Simulation summary

| crystal | symmetry | system | functional | result |
|---|---|---|---|---|
| DyCuF₆ | #87 | - | r²SCAN | density 4.48 g/cm³ |
| Zr₂Ni₂Sn | #127 | NM calculation | r²SCAN | shear modulus 67 GPa; Young's modulus 174 GPa |
| Na₂AgBi | #63 | - | r²SCAN | energy of formation -0.4 eV per atom |
| La2Ti3Si2O13 | P1 | - | r²SCAN | calculated band gap 2.8 eV |
| FeNiAs2 | Pmc21 | no spin | r²SCAN | energy of formation -0.1 eV per atom |
| beta-GaO(OH) | #31 | - | r2SCAN+rVV10 | net moment 0.0 μB per atom |
| CsFe₂O₃Cl | #160 | - | GGA-PBE | density 3.05 g/cm³; energy above competing phases 79 meV/atom; cohesive energy 4.46 eV/atom |
| ZnMnCl4 | Cmcm | - | r2SCAN+U+rVV10 | largest atomic moment 4.46 μB; magnetisation 0.00 T; lead of parallel spins over the best other order -2 meV per magnetic atom |
| Cs₂LiVO₄ | #36 | - | r2SCAN+rVV10 | calculated least direct gap 4.46 eV |
| Li₂CrO₃ | #70 | - | HSE | net moment 0.0 μB per atom |
| AlVO₃ | #12 | - | GGA-PBE | energy of formation -2.6 eV per atom |
| V₅GeB₂ | #140 | - | r²SCAN | volume 11 Å³ per atom |